Simulation summary

## a-InGaZnO4 at a low density of 5.24 g/cm³, Ga atom (neighbours O at 1.90, 1.92, 2.04 and 2.05 Å; H at 1.55 Å; nearest metal In at 2.93 Å; 1.55 Å from the defect) at interstitial H (charge -1; as H on metal; nearest metals Ga at 1.5 Å, Zn at 2.7 Å, Ga at 2.8 Å, Ga at 3.0 Å and In at 3.0 Å)
LAK on r2SCAN geometries results
remark: such values missed their lab check; a learned potential made the glass; usually not the lowest form at this charge
⁷¹Ga quadrupole coupling constant (C_Q): -39.2 MHz
asymmetry parameter η of the electric field gradient tensor: 0.36

## amorphous oxide with a metal composition of In:Ga:Zn = 1:3:2, Ga atom (bonded to 4 O; 3.87 Å from the defect) at an O vacancy holding one H (charge -1; as H on metal; the missing O was bonded to 3 Ga; nearest metals Ga at 1.4 Å, In at 2.1 Å, Zn at 2.4 Å, Ga at 3.3 Å and Ga at 3.4 Å)
LAK on r2SCAN geometries results
remark: such values missed their lab check; a learned potential made the glass; metals trap two of the electrons, and in HSE06 such forms are almost never as stable as charge +1
⁷¹Ga quadrupole coupling constant (C_Q): 10.9 MHz

## amorphous Ga2O3, Ga atom (bonded to 6 O at 1.91 to 2.25 Å), defect-free quenched configuration #2
r²SCAN results
remark: such values missed their lab check; a learned potential made the glass
⁷¹Ga quadrupole coupling constant (C_Q): 17.2 MHz
asymmetry parameter η of the electric field gradient tensor: 0.55

## amorphous In-Ga oxide (In:Ga = 1:5), Ga atom (bonded to 5 O; 3.97 Å from the defect) at interstitial H (charge -1; as H on metal; nearest metals Ga at 1.7 Å, Ga at 1.8 Å, Ga at 2.3 Å, Ga at 2.8 Å and In at 3.3 Å)
HSE06 on r2SCAN geometries results
remark: such values missed their lab check; a learned potential made the glass; usually not the lowest form at this charge
⁷¹Ga quadrupole coupling constant (C_Q): -16.1 MHz

## amorphous In-Ga-Zn oxide (In:Ga:Zn = 1:2:1), Ga atom (bonded to 4 O; 4.00 Å from the defect) at an O vacancy holding two H (charge +2; as one H on metal and a hydroxyl; the missing O was bonded to 1 Ga and 3 Zn; nearest metals Zn at 1.8 Å, Zn at 1.9 Å, Zn at 2.1 Å, Ga at 2.4 Å and In at 3.4 Å)
HSE06 on r2SCAN geometries results
remark: such values missed their lab check; a learned potential made the glass
⁷¹Ga quadrupole coupling constant (C_Q): 11.1 MHz

## amorphous Ga-Zn-O with Ga:Zn = 1:1, Ga atom (bonded to 5 O; to 4 O without the defect; 3.71 Å from the defect) at an O vacancy (charge +2; the missing O was bonded to 1 Ga and 3 Zn; nearest metals Ga at 2.1 Å, Zn at 2.2 Å, Zn at 2.2 Å, Zn at 2.2 Å and Ga at 3.0 Å)
r²SCAN results
remark: such values missed their lab check; a learned potential made the glass; includes a lasting rearrangement of the glass
⁷¹Ga quadrupole coupling constant (C_Q): -26.4 MHz
asymmetry parameter η of the electric field gradient tensor: 0.55